{"compound": "cubic O₃Y₂", "system": "Oᵢ–Hf_Y complex, charge +1, on the Y site with 6 O at 2.25 to 2.33 Å", "method": "r2SCAN", "remark": "such values missed their lab check, which had only other elements", "Y 3d binding energy shift relative to defect-free bulk in the initial-state approximation (single atom 2.9 Å from the defect centre) [eV]": 0.62, "Y 3d binding energy shift relative to defect-free bulk in the initial-state approximation (single atom 3.3 Å from the defect centre) [eV]": 0.23, "Y 3d binding energy shift relative to defect-free bulk in the initial-state approximation (single atom 3.7 Å from the defect centre) [eV]": 0.23, "Y 3d binding energy shift relative to defect-free bulk in the initial-state approximation (single atom 4.5 Å from the defect centre) [eV]": 0.24}